[DD-PBE0 on HSE06 geometries] BN [F-43m], Ni on B's site, charge -1, spin 1, about Cs symmetry, nucleus: B with 4 N at 1.49 to 1.59 Å, 2.56 Å from the atom with the most spin: a_iso(¹¹B) = 3.90 MHz, ¹¹B anisotropic hyperfine constant b (A∥ = a + 2b) = 1.30 MHz, ¹¹B quadrupolar coupling constant C_Q = -0.63 MHz, net spin within the atom's Voronoi cell = 0.006 electrons
[DD-PBE0 on HSE06 geometries] wurtzite AlN [P63mc], B on Al's site next to Mg on Al's site, charge +1, spin 1, about Cs symmetry, nucleus: B with 3 N at 1.48 to 1.53 Å, part of the defect, 2.76 Å from the atom with the most spin: a_iso(¹¹B) = 0.14 MHz, ¹¹B anisotropic hyperfine constant b (A∥ = a + 2b) = 0.28 MHz, ¹¹B quadrupolar coupling constant C_Q = 3.63 MHz, net spin within the atom's Voronoi cell = 0.001 electrons
[r2SCAN on HSE06 geometries] 4H-SiC, complex formed by Ge on the Si site and B on the C site (Ge_Si–B_C), 4H polytype, charge 0, spin 1/2, on the hexagonal site of Si and the quasi-cubic site of C, about C1 symmetry, nucleus: B with 3 Si at 1.91 to 1.98 Å and 1 Ge at 2.01 Å, part of the defect and with the most spin (remark: in a test radical the isotropic part was over 25% off the all-electron value): a_iso(¹¹B) = 29.8 MHz, ¹¹B anisotropic hyperfine constant b (A∥ = a + 2b) = 20.5 MHz
[DD-PBE0 on HSE06 geometries] beta-Si3N4 [P63/m], complex formed by a Si-on-N antisite and B on the Si site (Si_N–B_Si), charge +1, spin 1/2, on the N site with 3 Si at a mean 1.73 Å, about C1 symmetry, nucleus: B with 3 N at 1.51 to 1.55 Å and 1 Si at 2.17 Å, part of the defect, 2.17 Å from the atom with the most spin: a_iso(¹¹B) = -3.48 MHz, ¹¹B anisotropic hyperfine constant b (A∥ = a + 2b) = 10.5 MHz, ¹¹B quadrupolar coupling constant C_Q = 1.81 MHz, net spin within the atom's Voronoi cell = 0.145 electrons
[r2SCAN on HSE06 geometries] cubic C [Fd-3m], complex formed by an O substitutional and a B substitutional (O_C–B_C), charge 0, spin 1/2, about Cs symmetry, nucleus: B with 3 C at 1.56 to 1.58 Å and 1 O at 1.58 Å, part of the defect, 2.81 Å from the atom with the most spin (remark: in a test radical the isotropic part was over 25% off the all-electron value): a_iso(¹¹B) = 0.49 MHz, ¹¹B anisotropic hyperfine constant b (A∥ = a + 2b) = 1.18 MHz
[PBEsol on HSE06 geometries] orthorhombic Si2N2O [Cmc21], complex formed by C on the N site and B on the Si site (C_N–B_Si), charge -1, spin 1/2, about C1 symmetry, nucleus: B with 1 O at 1.49 Å, 2 N at 1.60 Å and 1 C at 1.63 Å, part of the defect, 1.63 Å from the atom with the most spin: a_iso(¹¹B) = -18.9 MHz, ¹¹B anisotropic hyperfine constant b (A∥ = a + 2b) = 1.55 MHz, ¹¹B quadrupolar coupling constant C_Q = -1.00 MHz, net spin within the atom's Voronoi cell = 0.000 electrons
[PBEsol on HSE06 geometries] MgO [Fm-3m], B on Mg's site next to N on O's site, charge +1, spin 1/2, about Cs symmetry, nucleus: B with 2 O at 1.41 Å, 1 N at 1.44 Å and 3 Mg at 2.43 to 2.47 Å, part of the defect, 1.44 Å from the atom with the most spin (remark: this charge is never the stable one): a_iso(¹¹B) = -20.3 MHz, ¹¹B anisotropic hyperfine constant b (A∥ = a + 2b) = 3.12 MHz, ¹¹B quadrupolar coupling constant C_Q = 3.09 MHz, net spin within the atom's Voronoi cell = -0.006 electrons